Computed values

formula & case & method & nearest-neighbour Al_ads–Co_surf distance [Å] & nearest-neighbour N_ads–Co_surf distance [Å] & nearest-neighbour H_ads–Co_surf distance [Å] & intra-adsorbate Al–N bond length [Å] & maximum C-N bond length within the adsorbate [Å] & C–C bond length in the adsorbate [Å] \\
\hline
amidinate species AlH$_2$(Me-amd) adsorbed on a (0001)-oriented cobalt surface & Me-amd: N,N'-dimethylacetamidinate & rev-vdW-DF2 & 2.37 & 2.00 & 1.57 & 2.03 & 1.48 & 1.50 \\